Calculated properties

Crystal, Symmetry, Functional, Remark, Energy of formation [eV/atom]
ordered AlP0.6As0.4, No. 160, PBE, doubtful: it includes the strain energy of another functional's geometry, -0.6